TM predicts that an In$_\text{Hg}$ center (next to 2 Cl) in monoclinic K$_{2}$Hg$_{2}$SO$_{3}$Cl$_{4}$ (P2$_{1}$/m, no. 11) (substitution level 1/4) (remark: doubtful: it includes the strain energy of another functional's geometry) has a substitution energy of -0.40 eV.